cobalt fluoride (CoF2) (space group No. 205) by r2SCAN+U => formation energy from the elements -2.34 eV atom⁻¹; vs expt.: CoF2 (P42/mnm): formation enthalpy = -661.1 kJ/mol, or -2.2839 eV/atom (298 K)
Ag3Sb (space group Cmcm) by DFT (r2SCAN) => formation energy from the elements 0.06 eV atom⁻¹; vs expt.: Ag3Sb (phase not stated): formation enthalpy = -23 kJ/mol, or -0.0596 eV/atom (298 K)
La5S8I15 (space group No. 1) by DFT (r2SCAN) => formation energy from the elements -1.25 eV atom⁻¹
IrNiPb2O6 (space group No. 160) by DFT (PBE) => formation energy from the elements -0.79 eV atom⁻¹
TiYGe (space group No. 129) by DFT (r2SCAN) => formation energy from the elements -0.81 eV atom⁻¹
barium nickel vanadate (BaNi2V2O8) (space group No. 148) by DFT (r2SCAN) => formation energy from the elements -2.38 eV atom⁻¹
Al6Ga2Fe4Gd (space group No. 71) by DFT (r2SCAN) => formation energy from the elements -0.34 eV atom⁻¹
CdPbSe2 (space group No. 156), NSP calculation by r2SCAN+rVV10 => formation energy from the elements -0.65 eV atom⁻¹
TaRhB (space group Cmcm) by DFT (r2SCAN) => formation energy from the elements -0.67 eV atom⁻¹
LiVI3 (space group P6322) by r2SCAN+U+rVV10 => formation energy from the elements -0.97 eV atom⁻¹
MgTlLiTe2 (space group No. 25) by DFT (r2SCAN) => formation energy from the elements -0.86 eV atom⁻¹
PaTlF6 (space group No. 67) by DFT (r2SCAN) => formation energy from the elements -3.59 eV atom⁻¹
NaGe2MoO6 (space group No. 2) by DFT (r2SCAN) => formation energy from the elements -1.86 eV atom⁻¹
thulium disulfide (TmS2) (space group No. 14) by DFT (r2SCAN) => formation energy from the elements -1.95 eV atom⁻¹
Fe2YB2 (space group No. 139) by DFT (PBE) => formation energy from the elements -0.46 eV atom⁻¹
Ca2B3H12Cl (space group No. 20) by DFT (r2SCAN) => formation energy from the elements -0.58 eV atom⁻¹
K3AgO2 (space group P42/mcm) by DFT (r2SCAN) => formation energy from the elements -1.03 eV atom⁻¹
CrCu2O4 (space group No. 141) by DFT (PBE) => formation energy from the elements -1.18 eV atom⁻¹
Ga4Zr3Lu2 (space group No. 63) by DFT (r2SCAN) => formation energy from the elements -0.56 eV atom⁻¹
yttrium dodecaboride (YB12) (space group No. 225) by DFT (r2SCAN) => formation energy from the elements -0.27 eV atom⁻¹
TlLiO2 (space group No. 92) by DFT (r2SCAN) => formation energy from the elements -1.23 eV atom⁻¹
PtRb2 (space group No. 225) by hybrid DFT (HSE06) => formation energy from the elements 0.02 eV atom⁻¹
zircon-type titanium orthosilicate by DFT (r2SCAN) => formation energy from the elements -3.05 eV atom⁻¹
botallackite (tribasic copper chloride) by r2SCAN+rVV10 => formation energy from the elements -0.94 eV atom⁻¹; vs expt.: Cu4Cl2(OH)6 (atacamite, Pnma): formation enthalpy = -396.2 kcal/mol
Ba2Mg14Pt3 (space group R-3m) by DFT (r2SCAN) => formation energy from the elements -0.40 eV atom⁻¹
Na2Li2TeO5 (space group C2/m) by r2SCAN+rVV10 => formation energy from the elements -1.81 eV atom⁻¹
CuNi5Mg2B (space group No. 107) by DFT (r2SCAN) => formation energy from the elements -0.22 eV atom⁻¹
RbPd2Br5 (space group C2/c) by r2SCAN+rVV10 => formation energy from the elements -0.75 eV atom⁻¹
antimony(III) oxide (Sb2O3) (space group No. 143) by DFT (PBE) => formation energy from the elements -1.26 eV atom⁻¹; vs expt.: Sb4O6 (cubic, Fd-3m): formation enthalpy = -1409.2 kJ/mol (298 K)
Bi2PbTeS3 (space group No. 166) by r2SCAN+rVV10 => formation energy from the elements -0.45 eV atom⁻¹
HgBi2Se4 (space group No. 36) by r2SCAN+rVV10 => formation energy from the elements -0.39 eV atom⁻¹
Ru3Tc3Pu2B4 (space group No. 191) by DFT (PBE) => formation energy from the elements -0.30 eV atom⁻¹